Calculated properties

1. Yb2AlSi2 (No. 127): r2SCAN meta-GGA number of electrons in occupied 3p states per Si atom 2.8, Si 3p-band center vs. E_F (occupied states) -2.86 eV